First-principles data

crystal	system	theory	remark	vibrational frequency in the harmonic approximation [cm-1]
amorphous SiO₂ with a surface OH density of 4.1 nm⁻²	band of the umbrella of CH3 bonded to C (mixed with the bend of CH bonded to two C and Ru; C-C stretch of CH bonded to two C and Ru; one mode per cell) at the reacting site before the step O-H* + O-Ru(EtCp)* → (O)2Ru* + EtCpH (earlier: Ru(EtCp)(dmpd) binds at O-H and loses dmpd as Hdmpd; dmpd = 2,4-dimethylpentadienyl), cell covering 1.5 square nanometres	r²SCAN+rVV10	such values missed their lab check in r2SCAN+rVV10; one small patch, and a learned potential made the glass	1387